When Ti2V2Ru (space group I4/mmm) is calculated with r2SCAN, the mean Bader basin volume (Ti) is 10.6 Å³, the mean Bader basin volume (V) is 15.8 Å³ and the mean Bader basin volume (Ru) is 21.3 Å³.
We ran r2SCAN on Ni$_7$ZnSb$_2$ (space group I4/mmm) and found that its states at Fermi level with spin-orbit coupling is 0.71 per eV per atom.
When Cs2CoBr2F2 (space group C2/m) is calculated with r2SCAN+U+rVV10, the Curie Weiss temperature is 6.9 K.
When CaLaIn$_2$ (space group P4/mmm) is calculated with r2SCAN, the interband ε2 (0.5 eV) is 22, the interband ε2 (0.75 eV) is 23, the interband ε2 (1 eV) is 27, the interband ε2 (1.25 eV) is 32, the interband ε2 (1.5 eV) is 30 and the interband ε2 (2 eV) is 22.
When LaNiAl$_2$ (space group Cmcm) is calculated with r2SCAN, the mean Bader charge (La) is 1.31 e, the mean Bader charge (Ni) is -2.92 e and the mean Bader charge (Al) is 0.80 e.
We ran r2SCAN on BaPdAgSn$_2$ (space group I-4m2) and found that its interband ε2 (3 eV) is 8.5 and its interband ε2 (5 eV) is 7.0.
When MoSeS (molybdenum sulfide selenide) (space group P-3m1) is calculated with r2SCAN+rVV10 shifted to the HSE06 gap, the refractive index at long wavelengths is 3.53, the electronic permittivity is 12.5, the refractive index at 589 nm is 4.44, the birefringence at long wavelengths is 0.800, the birefringence at 589 nm is 1.638 and the onset of direct absorption at 1 per μm is 2.00 eV.
When Ni$_2$Cu (space group P-3m1) is calculated with r2SCAN, the interband ε2 (3 eV) is 11 and the interband ε2 (5 eV) is 4.1.